Computed values

* C5H5CuN4 [Pca21]: HSE06 calculated lowest direct bandgap 3.06 eV, calculated band gap with SOC 3.02 eV
* IrAg2Zn8 [Immm]: r2SCAN elastic constant C44 54.7 GPa, elastic constant C55 60.0 GPa, elastic constant C66 16.7 GPa
* brownmillerite In2Sr2O5 [Ima2]: GW (G₀W₀@r2SCAN) calculated lowest direct bandgap 2.84 eV, spectral weight of the quasiparticle peak at the VBM 0.77, quasiparticle renormalization factor Z at the CBM 0.83, calculated band gap with SOC 2.84 eV, calculated Eg^dir (with SOC) 2.84 eV
* IrSrGe [P2_13]: r2SCAN mean atoms-in-molecules (AIM) charge on Sr 1.41 e, mean atoms-in-molecules (AIM) charge on Ir -1.40 e, mean atoms-in-molecules (AIM) charge on Ge -0.01 e
* Ca2PtInO6 [P21/c]: r2SCAN Pt–O nearest-neighbor distance 1.99 Å, In–O nearest-neighbor distance 2.14 Å, Ca–O nearest-neighbor distance 2.31 Å
* FeIn(AsO4)2 [I-4m2]: r2SCAN+U shifted to the HSE06 gap refractive index for 589 nm light polarised normal to the c axis 1.99, refractive index nc at 589 nm 2.12
* MnPd6Ge [P4/mmm]: r2SCAN (remark: metallic, and in good metals electrons carry most of the heat) ratio of bulk to shear moduli (K/G) 3.83, longitudinal wave velocity 4.59 km s⁻¹, transverse wave speed cT 2.02 km s⁻¹, average speed of sound 2.28 km s⁻¹, Debye temperature 277 K, glass limit of κ_lat 0.80 W/m·K
* Pa2TlNa3Se6 [C2/m]: r2SCAN+rVV10 magnetic moment per atom 0.00 μ_B/atom
* Mn2Li6O7 [P-1]: r2SCAN+U shifted to the HSE06 gap direct absorption edge (α = 1 μm⁻¹) 3.79 eV, calculated excess of the optical onset over the energy gap 0.12 eV, direct absorption edge (α = 10 μm⁻¹) 4.03 eV, direct optical absorption coefficient α at λ = 589 nm 0.00 per μm, maximum theoretical PV efficiency for a 0.5-micrometer-thick absorber (direct absorption only) 0.3 %
* FePt3Zn [C2/c]: r2SCAN calculated energy gap 0.00 eV
* Pt4Pd4Mo [I4/mmm]: r2SCAN ε″ (interband, 3 eV) 15, ε″ (interband, 5 eV) 5.0
* Pt9Cu3B5 [P-62m]: r2SCAN ε″ (interband, 0.5 eV) 39, ε″ (interband, 0.75 eV) 46, ε″ (interband, 1 eV) 49, ε″ (interband, 1.25 eV) 50, ε″ (interband, 1.5 eV) 29, ε″ (interband, 2 eV) 20
* CaBa14Na17N6 [P-1]: r2SCAN mean atomic volume 41.3 Å³ per atom
* Pd6CoV2 [Fmmm]: r2SCAN V 3d partial density of states at the Fermi level per eV per V atom 1.18, Co 3d partial density of states at the Fermi level per eV per Co atom 0.91, Pd 4d partial density of states at the Fermi level per eV per Pd atom 0.33
* Mg2InN [P63/mmc]: r2SCAN σ_abs/V for a small spherical nanoparticle in water at λ = 400–700 nm 22 μm²/μm³, σ_abs/V for a small spherical nanoparticle in water at λ = 700–1350 nm 2.3 μm²/μm³
* Sn2O(C4O4)·H2O [C2/m]: r2SCAN+rVV10 average QTAIM atomic volume of Sn 23.3 Å^3, average QTAIM atomic volume of H 1.6 Å^3, average QTAIM atomic volume of C 7.1 Å^3, average QTAIM atomic volume of O 15.5 Å^3
* MoAl2F9 [P-3m1]: HSE06 calculated energy gap 4.60 eV
* TaIr5Ga4 [P4/mmm]: r2SCAN color coordinate L* 75, colour parameter a* 1, b* value 2, C* 2
* SrMgIn2Ga2 [P-3m1]: r2SCAN density of electronic states at εF 0.43 per eV per atom
* Bi3Sb2Te2 [C2/m]: r2SCAN+rVV10 Bi 6s partial density of states at the Fermi level per eV per Bi atom 0.019, Bi 6p partial density of states at the Fermi level per eV per Bi atom 0.25, Sb 5s partial density of states at the Fermi level per eV per Sb atom 0.051, Sb 5p partial density of states at the Fermi level per eV per Sb atom 0.18, Te 5s partial density of states at the Fermi level per eV per Te atom 0.019, Te 5p partial density of states at the Fermi level per eV per Te atom 0.20
* SrGe2P2 [P4_2mc]: r2SCAN average QTAIM atomic volume of Sr 20.3 Å^3, average QTAIM atomic volume of Ge 19.5 Å^3, average QTAIM atomic volume of P 29.3 Å^3
* Bi2Pd4Ba3 [C2/m]: r2SCAN+rVV10 Vzz at the Bi nucleus -44.3 ×10²¹ V/m², EFG asymmetry (Bi) 0.07, unsigned quadrupole coupling constant (QCC) of Bi 452 MHz, max. NQR freq. (Bi) 75.3 MHz
* Bi2ScSr2 [Ibam]: r2SCAN+rVV10 mean atomic volume 36.3 Å³ per atom
* Ag4Mg4Ba3 [Immm]: r2SCAN σ_abs/V for a small spherical nanoparticle in water at λ = 400–700 nm 33 μm²/μm³, σ_abs/V for a small spherical nanoparticle in water at λ = 700–1350 nm 4.8 μm²/μm³